First-principles data

With r2SCAN, we obtain for Ge2NiPd (Pmn21) (+2.25% (001) biaxial strain) a longest distance from Pd to its first shell of neighbours of 2.972 Å and a strain normal to the (001) plane of -2.522 %.